First-principles data

Formula & System & Theory & Remark & Arithmetic mean of the F-Ga ICOHP over added F atoms bonded to 1 Ga [eV] & Mean ICOBI per F–Ga bond, added F with 1 Ga neighbors \\
\hline
clean (101̄0) surface of GaN following HF adsorption to a coverage of 3.0 molecules/nm² & A = 0.99 nm² per surface cell & r2SCAN+rVV10 & from a provisional projection & -7.00 & 0.65 \\